DFT results

Q: What does PBEsol give for ScInO₃ [R-3] (-1% (0001) biaxial strain)?
A: The (0001) out-of-plane strain is 0.823 %.